Simulation summary

Task: estimate the r2SCAN result for Pt substituting for Ta in amorphous Ta40W35Si25 (mean over sites) (remark: a learned potential made the glass).
Answer: q_Bader(Pt) -1.32 e, Bader atomic volume of Pt 19.6 Å3, magnetic moment per Pt atom 0 Bohr magnetons and nearest-neighbor distance of Pt 2.46 Å